First-principles data

[r2SCAN-D4//PBE0-D3(BJ)] gas-phase reaction Al(iPr)3 + HF → Al(iPr)2F + C3H8: reaction enthalpy at 298 K = -216.9 kJ/mol
[HSE06 + Boltzmann transport with a constant mean free path] CaZnSn (P63mc), r2SCAN structure (remark: the same calculation in r2SCAN missed its lab check; the mean Hall coefficient's sign depends on the scattering that is assumed): ordinary weak-field Hall coefficient at 295 K (negative if electron-like) (field along a) = -0.547 ×10⁻¹⁰ m³/C, ordinary weak-field Hall coefficient at 295 K (negative if electron-like) (field along c) = -23.7 ×10⁻¹⁰ m³/C, ordinary weak-field Hall coefficient at 295 K (negative if electron-like) (averaged over directions) = -8.26 ×10⁻¹⁰ m³/C
[r2SCAN+rVV10] one Pt atom on free-standing monolayer 1T-TiS2 with two S vacancies, one in each face and as close as they can be, where it lands (remark: this method missed its lab check): distance from the sheet's mid-plane = 1.39 Å
[r2SCAN] amorphous indium gallium zinc oxide with an atomic ratio of In:Ga:Zn = 1:3:6, Ga atom (neighbours O at 1.78, 1.78 and 1.86 Å; nearest metal Zn at 3.03 Å; 1.82 Å from the defect) with the most spin in its sphere at an O vacancy (charge +1; the missing O was bonded to 1 Ga and 3 Zn; nearest metals Ga at 1.8 Å, Zn at 1.9 Å, Zn at 2.1 Å, Zn at 2.6 Å and Zn at 3.3 Å) (remark: a learned potential made the glass; this form is never the stable one in HSE06): net s spin on the atom (in its PAW sphere) = 0.031 electrons, net p spin on the atom (in its PAW sphere) = 0.053 electrons, net d spin on the atom (in its PAW sphere) = 0.016 electrons